We ran HISS on Si incorporated on the Ge sublattice (4-fold site) in orthorhombic ordered LaZn2Sn0.5Ge1.5 (C222) (1 in every 9 substituted) and found that its density of states N(E) averaged over approximately EF ± 0.4 eV is 0.289 states/eV per atom.

When Cd incorporated on the Al sublattice in orthorhombic Ti3AlB4 (Pmmm) (1 in every 4 substituted) is calculated with PBEsol, the density of states N(E) averaged over approximately EF ± 0.4 eV is 0.376 states/eV per atom.

When Ca2AgN (Cmcm) is calculated with PBEsol, the formation energy per atom is -0.67 eV per atom.

We ran LDA on trigonal ZrNi8Zn3 (P3m1) and found that its density of states N(E) averaged over approximately EF ± 0.4 eV is 1.002 states/eV per atom.

When triclinic Co3RhAs4P4 (P1) is calculated with HSE06, the D_calc is 6.798 g/cm³, the nearest-neighbor distance averaged over all atoms is 2.247 Å, the unit-cell parameter a is 5.730 Å, the unit-cell parameter b is 5.746 Å, the lattice parameter c is 5.773 Å and the Rh–neighbour distance averaged over the 7 closest atoms is 2.409 Å.

We ran LAK on a (100) slab of orthorhombic ZnSnN2 (Pna21) (8.8 Å slab) and found that its conduction band minimum below the vacuum level is 4.81 eV.

We ran HSE06 on In incorporated on the Sb sublattice in cubic PtSbSe (P213) (1 in every 16 substituted) and found that its density of states N(E) averaged over approximately EF ± 0.4 eV is 0.346 states/eV per atom.

When a (100) slab of tetragonal SrAgCu (I-4m2) (4.3 Å slab) is calculated with HSE06 (remark: doubtful), the density of states N(E) averaged over approximately EF ± 0.2 eV is 0.307 states/eV per atom.